Computed values

compound & space group & theory & largest spin moment on one atom [μB] \\
\hline
Pt$_{2}$EuGe & Pnma & PBE+U & 6.700 \\
In$_{17}$Ru$_{4}$Gd$_{2}$ & I-42m & PBE+U & 6.960 \\